Calculated properties

Calculations on rutile TiO2 with 3 Sn for Ti in 8 formula units (one quasi-random cell, stress-free) with r2SCAN+rVV10 (remark: not checked against measurements) yield an energy above the phase-separated mixture of 0.625 rutile TiO2 and 0.375 rutile SnO2 of 81.7 meV per formula unit.